DFT results

Task: estimate the HSE06 result for N on O's site in amorphous InGaZnO4 of low density (5.53 g/cm³) (Fermi level at the conduction band minimum, against ½N2 and ½O2) (remark: a learned potential made the glass; not checked against measurements, and a related check on crystals missed; a single hole may be bound too weakly).
Answer: standard deviation over sites of the formation energy (charge 0) 0.19 eV